Simulation summary

formula	space group	case	method	result
Mg4AuBi2Sb3	Pm	+1.2% uniaxial strain along [100]	DFT (PBE)	cell parameter a 7.527 Å; length of lattice vector b 4.759 Å; length of lattice vector c 8.710 Å; ρ 5.750 g/cm^3; nearest-neighbor distance averaged over all atoms 2.830 Å; minimum first-shell distance around Au 2.656 Å
SnCuO2	P4mm	-	rVV10	cell parameter a 3.865 Å; length of lattice vector c 4.325 Å; ρ 5.506 g/cm^3; nearest-neighbor distance averaged over all atoms 2.046 Å
HgBa2B2O6	R-3m	at 5 GPa	DFT (PBE)	cell parameter a 5.467 Å; length of lattice vector c 17.57 Å; ρ 6.496 g/cm^3; nearest-neighbor distance averaged over all atoms 1.729 Å; minimum first-shell distance around Ba 2.777 Å; maximum first-shell Ba–neighbour separation r_max 3.193 Å
ZrWO5	Pm	-1% biaxial strain in the (001) plane	r2SCAN meta-GGA	cell parameter a 3.845 Å; length of lattice vector b 3.756 Å; length of lattice vector c 6.575 Å; ρ 6.248 g/cm^3; nearest-neighbor distance averaged over all atoms 1.895 Å; minimum first-shell distance around W 1.783 Å